TiRu(111) (Pm-3m)/Na₃P(0001) (P6₃/mmc) by r²SCAN+rVV10 -> shortest interatomic distance across the interface 2.33 Å, interfacial dipole 2.77 eV
NiGe(001) (Pnma)/Cr₂O₃(01-12) (R-3c) by r²SCAN+rVV10 -> shortest interatomic distance across the interface 1.86 Å, interfacial dipole -0.16 eV
CoSi₂(111) (Fm-3m)/ZrO₂(101) (P4₂/nmc) by r²SCAN+rVV10 -> shortest interatomic distance across the interface 1.72 Å, interfacial dipole 1.17 eV
V₃Ge(110) (Pm-3n)/LiZnN(110) (F-43m) by r²SCAN+rVV10 -> shortest interatomic distance across the interface 1.86 Å, interfacial dipole 0.47 eV
Pm-3m PdCu3(100) on P4/nmm BaHfN2(001) by r²SCAN+rVV10 -> shortest interatomic distance across the interface 1.94 Å, interfacial dipole 3.38 eV
Fe(110) (Im-3m)/Ge₂Sb₂Te₅(0001) (P-3m1) by r²SCAN+rVV10 -> shortest interatomic distance across the interface 2.51 Å, interfacial dipole 0.79 eV
CoSn₂(101) (I4/mcm)/As₂Se₃(010) (P2₁/c) by r²SCAN+rVV10 -> shortest interatomic distance across the interface 2.34 Å, interfacial dipole -0.21 eV
Ta₅B₆(010) (Cmmm)/ZrN(100) (Fm-3m) by r²SCAN+rVV10 -> shortest interatomic distance across the interface 2.26 Å
ScPd₃(110) (Pm-3m)/CdS(110) (F-43m) by r²SCAN+rVV10 -> shortest interatomic distance across the interface 2.46 Å, interfacial dipole -0.96 eV
Co₂FeSi(100) (Fm-3m)/NaMgAs(001) (P4/nmm) by r²SCAN+rVV10 -> shortest interatomic distance across the interface 2.62 Å, interfacial dipole 2.46 eV
ZrS(001) (P4/nmm)/V₂O₅(001) (P2₁/m) by r²SCAN+rVV10 -> shortest interatomic distance across the interface 2.02 Å, interfacial dipole -3.91 eV
Cmcm V2B3(010) on Fm-3m PbSe(100) by r²SCAN+rVV10 -> shortest interatomic distance across the interface 2.54 Å, interfacial dipole -0.43 eV
Fm-3m Al(111) on C2/m SrBi2O4(100) by r²SCAN+rVV10 -> shortest interatomic distance across the interface 1.84 Å, interfacial dipole 1.41 eV
FePt(001) (P4/mmm)/Li₃TaO₄(001) (C2/c) by r²SCAN+rVV10 -> shortest interatomic distance across the interface 1.92 Å, interfacial dipole 1.22 eV
PdHg(101) (P4/mmm)/PtO₂(110) (Pnnm) by r²SCAN+rVV10 -> shortest interatomic distance across the interface 2.07 Å, interfacial dipole -2.58 eV
P63mc MoN(10-10) on F-43m SiGe(110) by r²SCAN+rVV10 -> shortest interatomic distance across the interface 1.77 Å, interfacial dipole -0.19 eV